Simulation summary

Task: estimate the r²SCAN+rVV10 result for the reaction O-H* + MoCl5 → O-MoCl4* + HCl at a full inhibitor layer of FC6H4NH2 (bound by FC6H4NH2 + OH* → C6H5NF* + H2O; 3.6 per nm²), less one molecule per cell, on a-Al₂O₃ slab with 7.2 surface OH per nm² (1.11 nm² supercell) (remark: one patch of a glass that a learned potential made; the slab has a lower form).
Answer: TS bond length of the reacting H–Cl pair 1.42 Å, TS bond length of the reacting Mo–O pair 1.87 Å, TS bond length of the reacting O–H pair 1.43 Å and TS bond length of the reacting Mo–Cl pair 3.58 Å

Q: What does r²SCAN+rVV10 give for the reaction O-H* + HfCl4 → O-HfCl3* + HCl at a full inhibitor layer of phenol (bound by phenol + OH* → C6H5O* + H2O; 4.1 per nm²), less one molecule per cell, on a-SiO₂ slab with 4.1 surface OH per nm² (1.45 nm² supercell) (remark: one patch of a glass that a learned potential made; the slab has a lower form)?
A: The TS bond length of the reacting H–Cl pair is 1.45 Å, the TS bond length of the reacting Hf–O pair is 2.09 Å, the TS bond length of the reacting O–H pair is 1.45 Å and the TS bond length of the reacting Hf–Cl pair is 2.59 Å.

Q: What does r²SCAN+rVV10 give for the reaction O-H* + GaCl3 → O-GaCl2* + HCl at a full inhibitor layer of aniline (bound by aniline + OH* → C6H6N* + H2O; 4.2 per nm²) on a-HfO₂ slab with 6.7 surface OH per nm² (1.19 nm² supercell) (remark: one patch of a glass that a learned potential made)?
A: The TS bond length of the reacting H–Cl pair is 1.33 Å, the TS bond length of the reacting Ga–O pair is 1.94 Å, the TS bond length of the reacting O–H pair is 1.82 Å and the TS bond length of the reacting Ga–Cl pair is 2.70 Å.

Task: estimate the r²SCAN+rVV10 result for the reaction O-H* + MoCl5 → O-MoCl4* + HCl at a full inhibitor layer of bis(dimethylamino)dimethylsilane (bound by SiMe2(NMe2)2 + H* → SiC4H12N* + C2H7N; 2.0 per nm²), less one molecule per cell, on amorphous MoO₃, OH coverage 4.1 nm⁻² (native MoOx model) (1.46 nm² supercell) (remark: one patch of a glass that a learned potential made; the reference layer relaxed to a lower form).
Answer: TS bond length of the reacting H–Cl pair 1.32 Å, TS bond length of the reacting Mo–O pair 1.76 Å, TS bond length of the reacting O–H pair 1.64 Å and TS bond length of the reacting Mo–Cl pair 3.45 Å